Task: estimate the DFT (PBEsol) result for Mo4SiGe in Pmc21.
Answer: compression modulus 228 GPa

Q: What does r2SCAN meta-GGA give for Sn2Te in P6_3/mmc?
A: The compression modulus is 48 GPa.

Q: What does r2SCAN meta-GGA give for AlCd2CuTe4 in I-42m?
A: The compression modulus is 47 GPa.

Q: What does DFT (PBEsol) give for MgZrIn in P4/nmm?
A: The compression modulus is 65 GPa.

Q: What does MACE-MPA-0 (machine-learned potential) give for Ni3Fe4Mn in Pmm2?
A: The compression modulus is 146 GPa.

Q: What does r2SCAN meta-GGA give for Ga3LiAs2Se2 in P-4m2?
A: The compression modulus is 52 GPa.

Q: What does SevenNet-l3i5 (machine-learned potential) give for Ga2Al2InN3As2 in Cm?
A: The compression modulus is 88 GPa.

Q: What does DFT (PBEsol) give for Sr2PI in R-3m (on the lattice of Sr2AsI)?
A: The compression modulus is 27 GPa.

Q: What does MACE-MPA-0 (machine-learned potential) give for CaCdOS in P63mc (on the lattice of CaZnOS)?
A: The compression modulus is 109 GPa.

Task: estimate the SevenNet-l3i5 (machine-learned potential) result for MnCdSSe in Pmm2.
Answer: compression modulus 48 GPa

Q: What does rVV10 give for Al3GaGe4Se4 in C2/m?
A: The compression modulus is 36 GPa.

Task: estimate the PET-OMAD-S (machine-learned potential) result for In7N3P3As in Imm2.
Answer: compression modulus 85 GPa

Q: What does MACE-MPA-0 (machine-learned potential) give for CuLi5O2Te in P4/mmm?
A: The compression modulus is 52 GPa.

Q: What does DFT (PBEsol) give for Y2Ge3Si2 in C2/m?
A: The compression modulus is 82 GPa.

Task: estimate the DFT (PBEsol) result for LaCoH6 in R-3m.
Answer: compression modulus 77 GPa

Q: What does HSE06 hybrid DFT give for AuNi4Hf in F-43m?
A: The compression modulus is 203 GPa.